[r2SCAN+U] TmCuO2 (R-3m, rhombohedral): volumetric mass density = 7.53 g/cc, decomposition energy (negative if stable) = 20 meV atom⁻¹
[vdW-DF3-opt2] Nb4C3Br2 (P-3m1, trigonal): volumetric mass density = 7.15 g/cc, decomposition energy (negative if stable) = 43 meV atom⁻¹, electronic DOS g(E_F) = 0.35 per eV per atom